Simulation summary

the BaAl2Si2(100) surface (Pnma, No. 62) (outermost layer a half layer of Ba, subsurface Si) was studied in r²SCAN, where its E_vac − EF equals 2.3 eV. the Ba2Zr6O13(100) surface (C2/m, No. 12) (outermost layer a half layer of O, subsurface Ba) was studied in r²SCAN, where its E_vac − EF equals 2.7 eV. Within r²SCAN, the Cu2MgO4(211) surface (I41/a, No. 88) (outermost layer O, subsurface O and MgO) is found to have an E_vac − EF of 6.0 eV. The (001) facet of Rh2S3 (rhodium(III) sulfide) (Pbcn, No. 60) (outermost layer a half layer of S, subsurface S and Rh) was studied in r²SCAN, where its E_vac − EF equals 5.7 eV. Within r²SCAN, the ZrGa2(110) surface (Cmmm, No. 65) (outermost layer Ga, subsurface Ga and Zr) is found to have an E_vac − EF of 4.7 eV. Within r²SCAN, the (10-10) surface of Zr10Al6O (P-31m) (ending in 2 Al over 2 Zr) is found to have an E_vac − EF of 4.4 eV. Within r²SCAN, the Zr6FeGa2(0001) surface (P-62m, No. 189) (outermost layer Zr3Ga2, subsurface Zr3Fe) is found to have an E_vac − EF of 3.4 eV. Within r²SCAN, the Dy2Mo3Si4(001) surface (P21/c, No. 14) (outermost layer Dy, subsurface 2 Si) is found to have an E_vac − EF of 3.4 eV. the Cr3CAs(001) surface (Cmcm, No. 63) (outermost layer Cr, subsurface C) was studied in r²SCAN, where its E_vac − EF equals 4.3 eV. Within r²SCAN, the Sr2Ir4AlSi3(001) surface (P-4m2, No. 115) (outermost layer Si, subsurface 2 Ir) is found to have an E_vac − EF of 5.1 eV. Within r²SCAN, the L12 hafnium trialuminide(100) surface (Pm-3m, No. 221) (outermost layer 2 Al, subsurface HfAl) is found to have an E_vac − EF of 4.3 eV. the Ta2P(110) surface (Pnnm, No. 58) (outermost layer Ta, subsurface Ta) was studied in r²SCAN, where its E_vac − EF equals 4.0 eV. Within r²SCAN, the Ba2Ir2InSn3(100) surface (Cm, No. 8) (outermost layer a half layer of Ba, subsurface Ba and 2 Sn) is found to have an E_vac − EF of 2.1 eV. the Zr4Co4Ge7(110) surface (I4/mmm, No. 139) (outermost layer a half layer of Ge, subsurface 2 Ge and Zr) was studied in r²SCAN, where its E_vac − EF equals 4.6 eV. The (0001) surface of Lu2In (P63/mmc) (ending in Lu over LuIn) was studied in r²SCAN, where its E_vac − EF equals 2.7 eV. The (10-14) surface of Zr2GaC (R-3m) (ending in Zr over GaC) was studied in r²SCAN, where its E_vac − EF equals 3.5 eV. the TiRh4Ga3(112) surface (P4/mmm, No. 123) (outermost layer TiRh4Ga3, subsurface TiRh4Ga3) was studied in r²SCAN, where its E_vac − EF equals 4.8 eV. The (110) surface of Co3SnB (Pm-3m) (ending in CoSnB over 2 Co) was studied in r²SCAN, where its E_vac − EF equals 4.8 eV. Within r²SCAN, the Ni3Al7(110) surface (Im-3m, No. 229) (outermost layer Al, subsurface Ni) is found to have an E_vac − EF of 4.3 eV. Within r²SCAN, the U2W3Si4(001) surface (P21/c, No. 14) (outermost layer a half layer of W, subsurface U) is found to have an E_vac − EF of 3.4 eV. Within r²SCAN, the CaGa4(001) surface (C2/m, No. 12) (outermost layer a half layer of Ca, subsurface Ga) is found to have an E_vac − EF of 3.5 eV. Within r²SCAN+rVV10, the Ge5Te6(131) surface (C2/m, No. 12) (outermost layer Ge3Te3 (out of Ge5Te6), subsurface Ge5Te6) is found to have an E_vac − EF of 4.8 eV. The (11-21) surface of ZrCoGa (P-62m) (ending in 2 Co over 2 Zr) was studied in r²SCAN, where its E_vac − EF equals 4.0 eV. the Y4Mg2C(110) surface (Cmmm, No. 65) (outermost layer Y, subsurface YC) was studied in r²SCAN, where its E_vac − EF equals 2.7 eV. Within r²SCAN, the Ti6GaN(10-11) surface (R-3, No. 148) (outermost layer Ga, subsurface Ti) is found to have an E_vac − EF of 4.3 eV. the NbRhPt4(110) surface (Cmmm, No. 65) (outermost layer Pt, subsurface Pt and Nb) was studied in r²SCAN, where its E_vac − EF equals 5.2 eV. The (20-1) surface of wilkmanite (Ni3Se4) (C2/m) (ending in Se over Ni) was studied in r²SCAN, where its E_vac − EF equals 5.6 eV. Within r²SCAN, the Zr8Si(101) surface (I4/mmm, No. 139) (outermost layer a half layer of Zr, subsurface 3 Zr) is found to have an E_vac − EF of 3.7 eV. Within r²SCAN, the GdZnTl(10-11) surface (P63/mmc, No. 194) (outermost layer a half layer of Gd, subsurface Zn) is found to have an E_vac − EF of 3.3 eV. Within r²SCAN, the Fe5Si3(100) surface (Im-3m, No. 229) (outermost layer a half layer of Fe, subsurface FeSi3) is found to have an E_vac − EF of 4.1 eV. Within r²SCAN, the (113) surface of La2PtCuSn4 (Amm2) (ending in Cu over Sn) is found to have an E_vac − EF of 3.8 eV. Within r²SCAN, the Ca3Ag2In4(20-1) surface (C2/m, No. 12) (outermost layer Ca, subsurface Ag) is found to have an E_vac − EF of 2.5 eV.